DFT results

rhombohedral zinc indium sulfide (Zn2In2S5) in R3m was studied in HSE06, on optB86b-vdW's cells, where its strain-induced change in E_g (HSE06, 1% in-plane tension) equals 60 meV.

rhombohedral zinc scandium aluminum sulfide (Zn2ScAlS5) in R3m was studied in HSE06, on optB86b-vdW's cells, where its strain-induced change in E_g (HSE06, 1% in-plane tension) equals 46 meV.

Within HSE06, on r2SCAN+rVV10's cells, trigonal Nb4LiNaK2O8 in P-3m1 is found to have a strain-induced change in E_g (HSE06, 1% in-plane tension) of -232 meV.

Zn3SeS2 in P31 was studied in HSE06, on r2SCAN+rVV10's cells, where its strain-induced change in E_g (HSE06, 1% in-plane tension) equals -129 meV.

Within HSE06, on optB86b-vdW's cells, trigonal AlScZnMgS5 in P3m1 is found to have a strain-induced change in E_g (HSE06, 1% in-plane tension) of 212 meV.

trigonal Nb12Ta2Na7K7O28 in P-3 was studied in HSE06, on r2SCAN+rVV10's cells, where its strain-induced change in E_g (HSE06, 1% in-plane tension) equals -248 meV.